tetragonal Al₂Fe₃W (space group P4/mmm, no. 123) was studied in r2SCAN, where its calculated band gap with spin-orbit coupling equals 0.00 eV.
orthorhombic Ir₂CoSe₆ (space group Pnnm, no. 58) was studied in HSE06, where its calculated band gap with spin-orbit coupling equals 0.00 eV.
Within HSE06, trigonal AuBiTe (space group P3m1, no. 156) is found to have a calculated band gap with spin-orbit coupling of 0.00 eV.
Within r2SCAN, W2Ir9Pd (space group P4/mmm) is found to have a calculated band gap with spin-orbit coupling of 0.00 eV.
Within r2SCAN+rVV10, TbPuPBr2 (space group P3m1) (remark: 4f levels left out) is found to have a calculated band gap with spin-orbit coupling of 0.00 eV.
Within r2SCAN+rVV10, Gd3Te2Se2 (space group C2/m) is found to have a calculated band gap with spin-orbit coupling of 0.00 eV.
Within r2SCAN, monoclinic Sc₆PTe₅ (space group C2/m, no. 12) is found to have a calculated band gap with spin-orbit coupling of 0.00 eV.
tetragonal Zn₃WTi₄ (space group P4/mmm, no. 123) was studied in r2SCAN, where its calculated band gap with spin-orbit coupling equals 0.00 eV.
hexagonal Pb₃La₅P (space group P6₃/mcm, no. 193) was studied in r2SCAN, where its calculated band gap with spin-orbit coupling equals 0.00 eV.
Within r2SCAN, monoclinic AuNiY₃ (space group C2/m, no. 12) is found to have a calculated band gap with spin-orbit coupling of 0.00 eV.
Ag4TeS (space group Imma) was studied in HSE06, where its calculated band gap with spin-orbit coupling equals 0.00 eV.
Within r2SCAN, cubic CdKFr₂F₆ (space group Fm3̄m, no. 225) is found to have a calculated band gap with spin-orbit coupling of 0.00 eV.
HgMn5Br12 (space group C2/m) was studied in HSE06, where its calculated band gap with spin-orbit coupling equals 3.10 eV.
hexagonal Sn₂GaHf₆ (space group P6̄2m, no. 189) was studied in r2SCAN, where its calculated band gap with spin-orbit coupling equals 0.00 eV.
tetragonal BiIn₂Pt₉ (space group P4/mmm, no. 123) was studied in r2SCAN, where its calculated band gap with spin-orbit coupling equals 0.00 eV.
Within r2SCAN, tetragonal PuCa₄S₅ (space group I4/mmm, no. 139) is found to have a calculated band gap with spin-orbit coupling of 0.00 eV.
BaAg2IrBr8 (space group P-1) was studied in r2SCAN+rVV10, where its calculated band gap with spin-orbit coupling equals 0.00 eV.
monoclinic Al₂GaAu₆ (space group C2/c, no. 15) was studied in r2SCAN, where its calculated band gap with spin-orbit coupling equals 0.00 eV.
Within r2SCAN, hexagonal TaSrGe₃ (space group P6₃/mmc, no. 194) is found to have a calculated band gap with spin-orbit coupling of 0.00 eV.
orthorhombic Au₃CuLa₃ (space group Imm2, no. 44) was studied in r2SCAN, where its calculated band gap with spin-orbit coupling equals 0.00 eV.
Within r2SCAN, orthorhombic GaAu₈Mg₂ (space group Immm, no. 71) is found to have a calculated band gap with spin-orbit coupling of 0.00 eV.
tetragonal VSn₃Ba₄O₁₂ (space group I4/mmm, no. 139) was studied in r2SCAN+U, where its calculated band gap with spin-orbit coupling equals 1.23 eV.
Within r2SCAN+rVV10, monoclinic La₆Sb₂AsSe₃ (space group C2/m, no. 12) is found to have a calculated band gap with spin-orbit coupling of 0.00 eV.
Within r2SCAN, orthorhombic Rh₂SiSb (space group Pmn2₁, no. 31) is found to have a calculated band gap with spin-orbit coupling of 0.00 eV.
Within r2SCAN, La2Pt4Al5 (space group Fmmm) is found to have a calculated band gap with spin-orbit coupling of 0.00 eV.
monoclinic GaIr₂Ca₈ (space group C2/m, no. 12) was studied in r2SCAN, where its calculated band gap with spin-orbit coupling equals 0.00 eV.
Within HSE06, rhombohedral Pt₂PdSb₂ (space group R3̄m, no. 166) is found to have a calculated band gap with spin-orbit coupling of 0.00 eV.
Tl3RhPa2Se6 (space group C2/m) was studied in r2SCAN+rVV10, where its calculated band gap with spin-orbit coupling equals 0.00 eV.
tetragonal AuRh₂Ti (space group P4/mmm, no. 123) was studied in r2SCAN, where its calculated band gap with spin-orbit coupling equals 0.00 eV.
YPt6Cu6 (space group Immm) was studied in r2SCAN, where its calculated band gap with spin-orbit coupling equals 0.00 eV.
Within r2SCAN, TaFeGe (space group P-62m) is found to have a calculated band gap with spin-orbit coupling of 0.00 eV.
Within r2SCAN, UOs4P12 (space group Im-3) is found to have a calculated band gap with spin-orbit coupling of 0.00 eV.